Computed values

an O vacancy with added NH near the interface of amorphous SiO2 on amorphous InGaZnO4 (model 2), 6.6 Å into the amorphous InGaZnO4 from interface 1 | HISS (remark: one site in one model; the passivant doesn't stay bonded at the defect; the same calculation in HSE06 missed its lab check) | transition level above valence band of amorphous InGaZnO4 (+1/0) 1.32 eV
defect complex of W_Ga and H near the interface of amorphous Al2O3 on amorphous InGaZnO4, 0.5 Å deep in a-InGaZnO4, measured from interface 1 | r²SCAN (remark: one site in one model; a metastable level in HSE06; the glass itself may hold the carrier; the passivant doesn't stay bonded at the defect; includes a wider rearrangement of the stack; the same calculation in HSE06 missed its lab check) | transition level above valence band of amorphous InGaZnO4 (+3/+2) 1.22 eV